First-principles data

PBEsol on HSE06 geometries predicts that platinum replacing zirconium (Pt_Zr) in monoclinic zirconia (charge +2, spin 1, about C1 symmetry, nucleus: O with 1 Pt at 1.95 Å and 3 Zr at 2.27 to 2.65 Å, 3.02 Å from the atom with the most spin) (remark: a lower, rearranged state exists) has an isotropic part of the ¹⁷O hyperfine tensor of -5.02 MHz, an axial component of the ¹⁷O hyperfine tensor, (A∥ − A_iso)/2 of -14.6 MHz, a C_Q(¹⁷O) of 5.38 MHz and an integrated spin magnetization in the atom's Voronoi volume of 0.219 electrons.

PBEsol on HSE06 geometries predicts that tungsten replacing hafnium (W_Hf) in o-hafnium oxide (space group Pca2_1) (charge +1, spin 1/2, about C1 symmetry, nucleus: O with 1 W at 2.06 Å and 3 Hf at 2.16 to 2.30 Å, 2.06 Å from the atom with the most spin) (remark: the electron may be partly the host's own) has an isotropic part of the ¹⁷O hyperfine tensor of 1.60 MHz, an axial component of the ¹⁷O hyperfine tensor, (A∥ − A_iso)/2 of -4.59 MHz, a C_Q(¹⁷O) of -1.98 MHz and an integrated spin magnetization in the atom's Voronoi volume of 0.042 electrons.

HSE06 gives an oxygen divacancy (V_O–V_O) in θ-alumina (space group C2/m) (charge -1, spin 1/2, on the O site with 3 Al at a mean 1.83 Å and the O site with 3 Al at a mean 1.79 Å, about C1 symmetry, nucleus: O with 3 Al at 1.79 to 1.87 Å, 4.2 Å from the atom with the most spin) an isotropic part of the ¹⁷O hyperfine tensor of -38.5 MHz, an axial component of the ¹⁷O hyperfine tensor, (A∥ − A_iso)/2 of -2.90 MHz, a C_Q(¹⁷O) of 2.53 MHz, an EFG asymmetry parameter η of 0.04, an integrated spin magnetization in the atom's Voronoi volume of 0.023 electrons and a N_s↑ − N_s↓ in the atom's PAW sphere of 0.004 electrons.

PBEsol on HSE06 geometries predicts that silver replacing silicon (Ag_Si) in alpha-quartz silica (charge +1, spin 1, about C1 symmetry, nucleus: O with 1 Si at 1.70 Å and 1 Ag at 2.23 Å, with the most spin) (remark: a lower, rearranged state exists; may be spin-contaminated) has an isotropic part of the ¹⁷O hyperfine tensor of -6.59 MHz, an axial component of the ¹⁷O hyperfine tensor, (A∥ − A_iso)/2 of -23.4 MHz, a C_Q(¹⁷O) of -0.25 MHz and an integrated spin magnetization in the atom's Voronoi volume of 0.601 electrons.

r2SCAN on HSE06 geometries predicts that a complex of titanium replacing magnesium and aluminum replacing magnesium (Ti_Mg–Al_Mg) in rocksalt magnesium oxide (charge 0, spin 3/2, about C2v symmetry, nucleus: O with 5 Mg at 2.00 to 2.10 Å and 1 Ti at 2.23 Å, 2.23 Å from the atom with the most spin, mean of 2 alike, the higher in isotropic coupling's size of 2 such) (remark: in a test radical the isotropic part was over 25% off the all-electron value) has an isotropic part of the ¹⁷O hyperfine tensor of -7.78 MHz and an axial component of the ¹⁷O hyperfine tensor, (A∥ − A_iso)/2 of 1.11 MHz.

HSE06 gives C on O's site next to Sr on Hf's site in HfZrO4 (space group Pc) (polar orthorhombic phase, Hf and Zr in alternate (001) planes, charge -1, spin 1/2, on the O site with 2 Hf and 1 Zr at a mean 2.11 Å, about C1 symmetry, nucleus: O with 2 Hf at 2.13 to 2.28 Å and 2 Zr at 2.18 to 2.20 Å, 2.62 Å from the atom with the most spin) an isotropic part of the ¹⁷O hyperfine tensor of -14.7 MHz, an axial component of the ¹⁷O hyperfine tensor, (A∥ − A_iso)/2 of -4.30 MHz, a C_Q(¹⁷O) of -1.32 MHz, an EFG asymmetry parameter η of 0.81, an integrated spin magnetization in the atom's Voronoi volume of 0.028 electrons and a N_s↑ − N_s↓ in the atom's PAW sphere of 0.002 electrons.